| formula | space group | system | method | remark | result |
|---|---|---|---|---|---|
| layered hexagonal (held flat) AlN with In on 4.17% of the cation sites and La on 4.17% of the cation sites | - | stress-free, one quasi-random Al44In2La2N48 cell | HSE06 on r2SCAN+rVV10 geometries | not checked against measurements | energy relative to the wurtzite phase 270.4 meV per formula unit |
| monoclinic zirconium(IV) oxide | - | scandium substitutional on zirconium complexed with a silicon substitutional on zirconium, charge -1, C1 symmetry, atom: the defect's Si, with 4 O as neighbours | r²SCAN | - | single-atom (Einstein) wavenumber (stiffest axis, with all other atoms held) 637 cm-1; single-atom (Einstein) wavenumber (middle axis, with all other atoms held) 628 cm-1; single-atom (Einstein) wavenumber (softest axis, with all other atoms held) 521 cm-1 |
| Hf0.5Zr0.5O2/SiO2 on Si(001) | - | O atom (bonded to 2 Hf at 1.97 to 2.31 Å and 1 Zr at 2.16 Å; 3.5 Å from the defect's centre; 2.3 Å into the amorphous Hf0.5Zr0.5O2 from the SiO2/Hf0.5Zr0.5O2 interface nearest the channel's lower face) at interstitial H (charge -1; 4.4 Å into the amorphous Hf0.5Zr0.5O2 from the SiO2/Hf0.5Zr0.5O2 interface nearest the channel's lower face) in a stack | HSE06 ΔSCF | atoms' shifts narrowly missed their lab check; one small model of the interface; includes a wider rearrangement of the stack; not converged with the cell's size | core-level O 1s binding-energy shift (relative to the same atom without the defect) -0.31 eV |
| amorphous multicomponent oxide with In, Ga and Zn cations in a mole ratio of 1:1:2 | - | O atom (neighbours Zn at 1.91 Å (which has 4 O), Zn at 2.05 Å (5 O), In at 2.16 Å (5 O), In at 2.42 Å (5 O); 2.99 Å from the defect) at an O vacancy holding two H (charge 0; as two H on metals; the missing O was bonded to 2 In and 2 Zn; nearest metals Zn at 1.8 Å, In at 2.2 Å, In at 2.4 Å, Zn at 2.6 Å and Ga at 3.3 Å) | HSE06 on r2SCAN geometries | such values missed their lab check; a learned potential made the glass | quadrupole coupling C_Q of ¹⁷O 1.18 MHz; field-gradient asymmetry η 0.39 |
| reaction Zr(MeCp)2(CH3)* → Zr(MeCp)2* + CH3* on Al-terminated D023-ZrAl3(110) | - | - | rev-vdW-DF2 | this method missed its lab check | activation barrier from the adsorbed reactant 0.67 eV |
| Ru substituting for Si at the Σ9 (221)[1-10] symmetric tilt grain boundary in fluorite CoSi2 | - | 0.79 solute atoms per nm² | PBEsol | not checked against measurements | segregation energy from the same sort of site in bulk CoSi2 (negative if bound) (most stable site) -1.41 eV |
| ordered Ga<sub>0.875</sub>Al<sub>0.125</sub>As | No. 216 | tantalum substitutional on gallium, an ordered alloy, on the 4a site with 4 As neighbours at a mean 2.46 Å | HSE06 | - | zero phonon line (electron capture at charge +1) 0.86 eV; relaxation energy (electron capture at charge +1) 0.09 eV; emission peak if radiative (electron capture at charge +1) 0.77 eV; emission width at 300 K (electron capture at charge +1) 0.16 eV |
| gas-phase ligand exchange Ti(CH3)2Cp2 + Si2H6 → TiH(CH3)Cp2 + CH3SiH2SiH3 | - | - | ωB97X-D3(BJ) | - | Ti-H distance (new bond in the first product) 1.68 Å; Ti-H Mayer bond order (new bond in the first product) 0.90; Hirshfeld charge on the Ti in the first product 0.29 e; Si-C distance (new bond in the second product) 1.88 Å; Si-C Mayer bond order (new bond in the second product) 1.11; Hirshfeld charge on the Si at the reaction site in the second product 0.23 e |